Computed values

Crystal  Case  Functional  d(Fe–N_ring) [angstrom]  Shortest Fe–OH2 bond length [angstrom]  d_max(Fe–OH2) [angstrom]
[Fe(C2H3N3)(H2O)5]³⁺ complex in water  octahedral, sextet, ligand bound by 1 ring N, protonated at ring N; ligand, in any protonation state: 1,2,3-triazole  B3LYP-D4/C-PCM with no outer waters  2.084  2.019  2.058